DFT results

* Ga7P4Sb3 (Cm), Cm order with 48% unlike pairs: PET-OMAD-S+D3(BJ) (machine-learned potential) energy relative to the Cm order with 52% unlike pairs -1.838 meV/atom